We ran r2SCAN+rVV10 on Li₂ScInCl₆ (R3̄) and found that its mn* parallel to the (001) plane is 2.7 m_e and its me* along c is 2.1 m_e. We ran r2SCAN meta-GGA on Hf₂ZrPt (P4/mmm) and found that its shear modulus μ is 59.2 GPa, its modulus of elasticity is 155 GPa, its ν is 0.31, its density is 13.2 g/cm3, its bulk modulus −V(∂P/∂V) is 130 GPa and its universal elastic anisotropy index is 0.53.